Simulation summary

With r2SCAN, static, by perturbation theory, we obtain for BaSb2S4 (space group P21) a powder-averaged static d of 38.31 pm/V and a largest static d for like polarisations of 84.65 pm/V.

Calculations on NaAsS$_2$ (space group Cc) with r2SCAN, static, by perturbation theory yield a powder-averaged static d of 27.15 pm/V and a largest static d for like polarisations of 62.78 pm/V.

With r2SCAN, static, by perturbation theory, we obtain for zinc hydride (space group I$\bar{4}$2d) a powder-averaged static d of 2.05 pm/V and a largest static d for like polarisations of 2.79 pm/V.

Calculations on lithium zinc vanadate (space group Ima2) with r2SCAN, static, by perturbation theory yield a powder-averaged static d of 6.90 pm/V and a largest static d for like polarisations of 11.32 pm/V.

Calculations on SrRuZnH$_6$ (space group F$\bar{4}$3m) with r2SCAN, static, by perturbation theory yield a powder-averaged static d of 21.42 pm/V and a largest static d for like polarisations of 29.27 pm/V.

With r2SCAN, static, by perturbation theory, we obtain for PZT 50/50 (space group P4mm) a powder-averaged static d of 10.82 pm/V and a largest static d for like polarisations of 12.75 pm/V.

Calculations on LiGeCl$_3$ (space group P6$_3$) with r2SCAN, static, by perturbation theory yield a powder-averaged static d of 4.52 pm/V and a largest static d for like polarisations of 5.79 pm/V.

With r2SCAN, static, by perturbation theory, we obtain for metaboric acid (space group P1) a powder-averaged static d of 1.14 pm/V and a largest static d for like polarisations of 2.08 pm/V.

With r2SCAN, static, by perturbation theory, we obtain for ZnAlSbTe (space group Pmn2$_1$) a powder-averaged static d of 52.59 pm/V and a largest static d for like polarisations of 72.91 pm/V.

With r2SCAN, static, by perturbation theory, we obtain for BaSnS$_2$ (space group Cc) a powder-averaged static d of 7.48 pm/V and a largest static d for like polarisations of 15.36 pm/V.

With r2SCAN, static, by perturbation theory, we obtain for phosphorus oxynitride (space group C2) a powder-averaged static d of 2.01 pm/V and a largest static d for like polarisations of 2.77 pm/V.

With r2SCAN, static, by perturbation theory, we obtain for boron nitride (space group P$\bar{6}$m2) a powder-averaged static d of 9.55 pm/V and a largest static d for like polarisations of 13.83 pm/V.

Calculations on NaTeO$_3$ (space group R3) with r2SCAN, static, by perturbation theory yield a powder-averaged static d of 35.12 pm/V and a largest static d for like polarisations of 50.21 pm/V.

With r2SCAN, static, by perturbation theory, we obtain for CsInH4 (space group R3m) a powder-averaged static d of 0.71 pm/V and a largest static d for like polarisations of 1.08 pm/V.

With r2SCAN, static, by perturbation theory, we obtain for KOCN (space group Ima2) a powder-averaged static d of 0.69 pm/V and a largest static d for like polarisations of 1.12 pm/V.

With r2SCAN, static, by perturbation theory, we obtain for potassium orthovanadate (space group I$\bar{4}$2m) a powder-averaged static d of 1.54 pm/V and a largest static d for like polarisations of 2.10 pm/V.